HfY2P3 in P-3m1, #164, He_i^×, 24-atom simulation cell by r²SCAN -> largest host-atom relaxation distance 0.087 Å
Zn11NiMg in P-1, #2, O_i^×, 26-atom simulation cell by r²SCAN -> largest host-atom relaxation distance 0.263 Å
B3N2As in P3m1, #156, N_i^×, 48-atom simulation cell by r²SCAN -> largest host-atom relaxation distance 0.525 Å
Al5Ga2BAs8 in Fmm2, #42, V_As^× (site 2 of 4), 32-atom simulation cell by r²SCAN -> largest host-atom relaxation distance 0.647 Å